Simulation summary

With PBEsol, we obtain for the cadmium niobium oxide Cd3Nb2O8 (space group No. 12) an εs of 9.9.
Calculations on Al5P2AsN2 (space group No. 119) with PBEsol yield an effective mass of electrons of 0.35 m_0.
With PBEsol, we obtain for intermetallic W4Ni3 (space group No. 191) an enthalpy of formation of 0.04 eV atom⁻¹.
With PET-OMat-S (machine-learned potential), we obtain for the zirconium tungsten oxide ZrWO4 (space group No. 7) a shear modulus (VRH average) of 94.98 GPa, a VRH-averaged elastic modulus E of 248.0 GPa, a ν (Hill average) of 0.305, a polycrystalline longitudinal sound velocity of 6.536 km/s, a polycrystalline transverse sound velocity of 3.460 km/s and a Debye characteristic temperature from elastic data of 505.4 K.
Calculations on ordered Ga0.4Al0.6As0.6Sb0.4 (space group No. 44) ((001) in-plane biaxial strain of +3%) with HSE06 yield a maximum first-shell As–neighbour separation r_max of 2.530 Å and a relative change in the (001) interplanar spacing of -2.820 %.
Calculations on RbNa2SbO4 (space group No. 121) ((001) in-plane biaxial strain of +2%) with HISS yield a calculated bandgap energy of 5.28 eV.
Calculations on Zr3GeO8 (space group No. 12) with TASK yield a hole effective mass (harmonic mean over directions) of 2.104 m_0.
With HSE06, we obtain for ordered Ga1.5Al0.5NP (space group No. 35) a polycrystalline transverse sound velocity of 4.096 km/s and a Debye characteristic temperature from elastic data of 545.6 K.